formula  case  theory  result
the third transition state in the aqueous cleavage of the Sc-O bond of ScCl2(H2O)-OSc(OH)2(H2O) (a cluster model of Sc2O3) by HF2⁻  3 further explicit waters, etchant at 1 mol/L, a path on which the metal first binds the new group; at this point: 2 H transfers  B3LYP-D4/C-PCM  Sc-O bond distance (bond to the leaving group) 2.259 Å; imaginary frequency magnitude 900 cm⁻¹
gas-phase protolysis ScCp2Cl + HCOOH → Sc(HCOO)CpCl + CpH  -  ωB97X-D3(BJ)  length of the newly formed Sc–O bond in the first product 2.13 Å; Sc–O Mayer bond order in the first product (new bond) 1.04; Hirshfeld atomic charge of scandium in product 1 0.53 e; H-C bond length in the second product (bond formed by the reaction) 1.11 Å; Mayer bond order of the new H-C bond in the second product 0.92